Simulation summary

crystal, symmetry, system, theory, remark, result
h-boron nitride, "P63/mmc, #194", "nearest-neighbor Be(B)–V(N) pair, at the measured lattice, charge -1, spin 1/2, about C2v symmetry, nucleus: N with 3 B at 1.46 to 1.52 Å, 1.52 Å from the atom with the most spin, mean of 2 alike", DFT-HSE06, -, p-orbital spin population in the atom's PAW sphere -0.001 electrons
surface step SiH4* + F* → SiH3* + HF* on Si-terminated tetragonal WSi2(112) with 16.9 F per nm² already adsorbed, -, 1.24 nm² surface supercell, harmonic transition-state theory on optB88-vdW//rev-vdW-DF2, "the same calculation in rev-vdW-DF2 missed its lab check on clean surfaces' barriers; the surface itself rearranges; the layer rearranges into a higher form than its reference, and a lower one may exist; the layer has a lower arrangement that the search missed; may include a further rebuilding of the surface", "log10 of the reverse rate constant in s⁻¹ at 300 °C, per site at unit coverages -1.4"